First-principles data

Co₂RbCsO₄ (space group I-4) by r2SCAN+U => largest atomic magnetic moment 2.73 μB, net magnetization 0.00 T, energy of the lowest non-ferromagnetic order relative to the ferromagnetic state -282 meV per magnetic atom
Hf5Ge3Si (space group P63/mcm) by r²SCAN => cell volume per atom 18.1 A^3/atom
B20 GaPt (100) by r²SCAN => E_surf 1.15 J m-2
F–Si(NH)–NH–Si–F dimer at a strain of +0.5% by GGA-PBE => destabilisation due to strain and steric congestion 0.65 eV per dimer, ionisation energy 5.15 eV
HfPbO₄ (010) (space group P2/c) by r2SCAN+rVV10 => E_surf 1.23 J m-2
Zn₂Ir₂Ce (space group I4/mmm) by r²SCAN (remark: the magnetic order is undecided) => net magnetization 0.20 μ_B/atom
BP (dopant: Be, doping density: 10^19.2/cm³, growth: 1100 °C at anion share 0.8) by VASP (PBEsol with hybrid band edges) => base-10 logarithm of the hole concentration per cm³ 19.10, acceptor ionization energy 0.0792 eV, log10 of the solubility limit in cm⁻³ 18.54, supersaturation expressed as a chemical potential difference 0.366 eV
K2NiF4-type ZnRb₂F₄ (space group I4/mmm) by r2SCANh => theoretical E_gap 6.32 eV
Sr2CuNiN2 (space group P21/m), (011) surface by r²SCAN (remark: may be polar) => E_surf 1.15 J m-2
CdIBr (space group P-3m1) by DD-RSH-CAM with spin-orbit coupling => theoretical E_gap 3.72 eV
ZIF(Zn) with Cl at ligand site 2 and H at sites 4 and 5 by our DFT code (PBE-D4) => stiffness under uniform strain 8.42 GPa, ε_s 2.08, density ρ 1.08 g/cm^3
Sn₂PbS₆ (space group P-31m) by r2SCAN+rVV10 => theoretical E_gap 0.79 eV
SnSe (dopant: Na, doping density: 10^20.15/cm³, growth: 700 °C at anion share 1) by VASP (PBEsol with hybrid band edges) (remark: in holes, at the solubility limit) => log10 doping limit (cm⁻³) 20.44
ScGa2 (space group P6/mmm) by r²SCAN => E_f -0.61 eV atom⁻¹
CaNaSb (space group F-43m), Hᵢ center by the study of a defect (r2SCAN+rVV10, against HSE06's band edges) => defect formation energy (DFE) with E_F at the center of the band gap, under defect-favoring growth conditions 1.58 eV
TlGaF6 (space group P312) by r²SCAN => electron density-of-states effective mass 0.49 m0, effective electron mass m_n* in the direction of lowest mass 0.47 m0, electron effective mass in the heaviest direction 0.52 m0, interband spacing to the next-higher band at the electron band edge 5.00 eV, valence-band DOS effective mass 5.00 m0, hole effective mass in the lightest direction 3.39 m0
Dy₂GeI₂ (space group R-3m) by optB86b-vdW => density ρ 6.79 g/cm^3, E_compound − E_competing phases -42 meV atom⁻¹
Ga₆Y₂Ba (space group P6/mmm) by GGA-PBE => cell volume per atom 23.6 A^3/atom
Nb2SiTe2 (space group R3m) by r2SCAN+rVV10 => interlayer sliding barrier 1.41 meV/Å^2
ReHf (space group Pm-3m) by GGA-PBE => E_f -0.28 eV atom⁻¹
SiO2: α-quartz with 1 N and 3 H added, in charge state +1, structure bfadc3 by our DFT code (PBEsol) => E_rel (start = 0) -1.23 eV
AlTe2 (space group R-3m) by r2SCAN+rVV10 => net magnetization 0.00 μ_B/atom
Al₃MgU (space group Cmmm) by r²SCAN => net magnetization 0.00 μ_B/atom
GaZn₂LiO₄ (space group Pc), compare: mixture by LDA => band gap calculated within the local density approximation 2.03 eV